Calculations on praseodymium orthoaluminate (space group R-3c) with PET-OMat, Reuss's bound at 300 K, on a structure that the potential relaxed and DFT didn't yield a bulk modulus of 177 GPa.